DFT results

At the r2SCAN+rVV10 level, melt-quenched amorphous Sc$_{0.46}$Al$_{0.33}$La$_{0.21}$O$_{1.5}$ (remark: a learned potential made the glass) shows a density of 4.307 g/cm³, a Young's modulus of 119 GPa, a mean coordination of the cations of 5.59, a mean bond length of 2.127 Å and a formation energy of -3.61 eV/atom.
At the r2SCAN+rVV10 level, melt-quenched amorphous Al$_{0.38}$Hf$_{0.33}$Si$_{0.29}$O$_{1.81}$ (remark: a learned potential made the glass) shows a density of 5.143 g/cm³, a Young's modulus of 119 GPa, a mean coordination of the cations of 4.94, a mean bond length of 1.889 Å and a formation energy of -3.29 eV/atom.
At the r2SCAN+rVV10 level, melt-quenched amorphous As$_{30}$Ge$_{24}$Se$_{20}$Te$_{26}$ (remark: a learned potential made the glass) shows a density of 4.919 g/cm³, a Young's modulus of 22.6 GPa, a mean coordination of 2.80, a mean bond length of 2.522 Å and a formation energy of 0.00369 eV/atom.
At the r²SCAN level, amorphous Al70La30 oxynitride with 32% N (remark: a learned potential made the glass) shows a static dielectric constant of 15.5.
At the r²SCAN level, melt-quenched amorphous Si$_{0.57}$Mg$_{0.43}$O$_x$N$_y$ (N/(N+O) = 0.43) (remark: a learned potential made the glass) shows a static dielectric constant of 8.48.
According to r2SCAN with HSE06's shift, amorphous La61Si20Hf14Ta5 oxide (remark: a learned potential made the glass) has a calculated Tauc gap of 5.54 eV and a refractive index at 633 nm of 1.980.
At the r²SCAN level, melt-quenched amorphous Ti$_{0.44}$La$_{0.22}$Si$_{0.2}$Hf$_{0.14}$O$_{1.89}$ (remark: a learned potential made the glass) shows a static dielectric constant of 17.9.
According to r²SCAN, amorphous Y66Nb28Ti6 oxide (remark: a learned potential made the glass) has a static dielectric constant of 21.2.
At the r²SCAN level, melt-quenched amorphous Sn$_{0.7}$In$_{0.2}$Zn$_{0.1}$O$_{1.8}$ (remark: a learned potential made the glass) shows a static dielectric constant of 15.1.
At the r2SCAN+rVV10 level, amorphous Hf70Al22Zr8 oxynitride with 30% N (remark: a learned potential made the glass) shows a density of 8.420 g/cm³, a Young's modulus of 168 GPa, a mean coordination of the cations of 5.79, a mean bond length of 2.081 Å and a formation energy of -2.98 eV/atom.
At the r2SCAN with HSE06's shift level, melt-quenched amorphous Ga2O3-GeO2 (40 mol% GeO2, balance Ga2O3) (remark: a learned potential made the glass) shows a refractive index at 633 nm of 1.857.
At the r²SCAN level, melt-quenched amorphous Si$_{0.55}$Ba$_{0.4}$Mg$_{0.05}$O$_x$N$_y$ (N/(N+O) = 0.42) (remark: a learned potential made the glass) shows a static dielectric constant of 12.1.
At the r2SCAN with HSE06's shift level, amorphous Si70La25Zr5 oxide (remark: a learned potential made the glass) shows a refractive index at 633 nm of 1.670.
At the r2SCAN+rVV10 level, amorphous Si oxynitride with 78% N (remark: a learned potential made the glass) shows a density of 2.905 g/cm³, a Young's modulus of 210 GPa, a mean coordination of the cations of 4.01, a mean bond length of 1.724 Å and a formation energy of -1.40 eV/atom.
According to r2SCAN with HSE06's shift, melt-quenched amorphous Si$_{0.78}$Al$_{0.22}$O$_x$N$_y$ (N/(N+O) = 0.68) (remark: a learned potential made the glass) has a calculated Tauc gap of 4.96 eV and a refractive index at 633 nm of 1.887.
According to r2SCAN+rVV10, melt-quenched amorphous Si$_{0.53}$Ba$_{0.35}$Al$_{0.12}$O$_{1.59}$ (remark: a learned potential made the glass) has a density of 3.756 g/cm³, a Young's modulus of 58.1 GPa, a mean coordination of the cations of 5.26, a mean bond length of 2.242 Å and a formation energy of -3.18 eV/atom.
At the r²SCAN level, melt-quenched amorphous Si$_{0.38}$Al$_{0.32}$Mg$_{0.3}$O$_{1.54}$ (remark: a learned potential made the glass) shows a formation energy of -2.991 eV/atom.
At the r²SCAN level, melt-quenched amorphous Nb$_{0.39}$W$_{0.05}$Te$_{0.56}$O$_{2.245}$ (remark: a learned potential made the glass) shows a static dielectric constant of 23.4.
At the r2SCAN+rVV10 level, melt-quenched amorphous Ga$_{0.42}$Sn$_{0.36}$Zn$_{0.22}$O$_{1.57}$ (remark: a learned potential made the glass) shows a density of 5.990 g/cm³, a Young's modulus of 125 GPa, a mean coordination of the cations of 5.09, a mean bond length of 1.991 Å and a formation energy of -1.83 eV/atom.
At the r2SCAN+rVV10 level, Al₀.₅₁Zr₀.₃₄Ti₀.₁₅O₁.₇₅ glass (remark: a learned potential made the glass) shows a density of 4.180 g/cm³, a Young's modulus of 136 GPa, a mean coordination of the cations of 5.38, a mean bond length of 1.962 Å and a formation energy of -3.38 eV/atom.
According to r2SCAN with HSE06's shift, melt-quenched amorphous Ge$_{28}$Te$_{72}$ (remark: a learned potential made the glass) has a refractive index at 1550 nm of 4.668.
According to r2SCAN with HSE06's shift, melt-quenched amorphous Al$_{0.61}$Mg$_{0.31}$Si$_{0.08}$O$_{1.385}$ (remark: a learned potential made the glass) has a calculated Tauc gap of 5.25 eV and a refractive index at 633 nm of 1.661.
At the r2SCAN with HSE06's shift level, melt-quenched amorphous Sn$_{0.39}$Al$_{0.24}$In$_{0.19}$Si$_{0.18}$O$_{1.785}$ (remark: a learned potential made the glass) shows a calculated Tauc gap of 3.15 eV and a refractive index at 633 nm of 1.868.
At the r2SCAN+rVV10 level, HfZrTiOx glass (Hf:Zr:Ti = 47:42:11) (remark: a learned potential made the glass) shows a density of 7.407 g/cm³, a Young's modulus of 146 GPa, a mean coordination of the cations of 6.50, a mean bond length of 2.106 Å and a formation energy of -3.66 eV/atom.